Computed values

- CdScInO4 [R3m], (11-20) surface, 3.5 Å film: GGA-PBE ionization potential 6.00 eV
- sodium lanthanum oxide, (110)-oriented film, about 8 Å thick, with Sm for the outermost La: r²SCAN ionization potential 3.49 eV
- romarchite (tin monoxide), two-dimensional crystal, 3 layers: PBE+D3(BJ) ionization potential 4.31 eV [lab value: SnO (P4/nmm): ionisation energy 4.65 eV (film, p-type, measured in air, photoelectron spectroscopy in air)]
- As1 Ga1 In2 Sb2 (010) [Cm, no. 8], 9.0 Å film: GGA-PBE ionization potential 4.70 eV
- ordered HfTe0.5Se1.5, two-dimensional crystal: GGA-PBE ionization potential 4.97 eV
- delafossite CuRhO2 (11-20), 9.2 Å film: r²SCAN ionization potential 4.66 eV
- InGaSSe [R3m], sheet, 2 layers: DFT-LDA (remark: doubtful) ionization potential 5.92 eV
- rock-salt aluminum nitride (001), 12.2 Å film: GGA-PBEsol ionization potential 4.82 eV [lab value: AlN (P63mc): ionisation energy 9.5 eV (air-exposed epitaxial film, unchanged after sputter and anneal, synchrotron ARUPS)]